DFT results

monoclinic Ni4SiGe3 (space group Pm) by r2SCAN → average nearest-neighbor distance around Ni (CN = 10) 2.539 angstrom